compound & space group & case & method & remark & result \\
\hline
tetragonal Zn2TeS & I-42d & temperature: 300 & Boltzmann equation in r2SCAN & - & mean κ_lat at T = 300 K obtained by solving the phonon Boltzmann equation with r2SCAN force constants 14.28 W m⁻¹ K⁻¹; r2SCAN BTE phonon thermal conductivity κph in the direction of poorest heat conduction at 300 K 14.18 W m⁻¹ K⁻¹; highest-to-lowest directional ratio of lattice thermal conductivity κl at 300 K obtained by solving the BTE with r2SCAN force constants 1.02; r2SCAN Boltzmann-equation mean phonon linewidth relative to frequency at 300 K 1.53 %; relative coherence contribution to the lattice thermal conductivity at 300 K (BTE, r2SCAN) 0.96 % \\
tetragonal Al2SiTe & I-42d & - & Boltzmann equation in r2SCAN & - & mean κ_lat at T = 300 K obtained by solving the phonon Boltzmann equation with r2SCAN force constants 15.74 W m⁻¹ K⁻¹; r2SCAN BTE phonon thermal conductivity κph in the direction of poorest heat conduction at 300 K 14.81 W m⁻¹ K⁻¹; highest-to-lowest directional ratio of lattice thermal conductivity κl at 300 K obtained by solving the BTE with r2SCAN force constants 1.09; r2SCAN Boltzmann-equation mean phonon linewidth relative to frequency at 300 K 0.67 %; relative coherence contribution to the lattice thermal conductivity at 300 K (BTE, r2SCAN) 0.67 % \\
rhombohedral Sb8Te9 & R-3m & - & Boltzmann equation in r2SCAN+D4 & without scattering by electrons & mean κ_lat at T = 300 K obtained by solving the phonon Boltzmann equation with r2SCAN force constants 1.36 W m⁻¹ K⁻¹ \\
tetragonal Cu2MgSnTe4 & I-4 & temperature: 300 & Boltzmann equation in r2SCAN+rVV10 & - & mean κ_lat at T = 300 K obtained by solving the phonon Boltzmann equation with r2SCAN force constants 6.36 W m⁻¹ K⁻¹; r2SCAN BTE phonon thermal conductivity κph in the direction of poorest heat conduction at 300 K 6.30 W m⁻¹ K⁻¹; highest-to-lowest directional ratio of lattice thermal conductivity κl at 300 K obtained by solving the BTE with r2SCAN force constants 1.01; r2SCAN Boltzmann-equation mean phonon linewidth relative to frequency at 300 K 1.56 %; relative coherence contribution to the lattice thermal conductivity at 300 K (BTE, r2SCAN) 1.02 % \\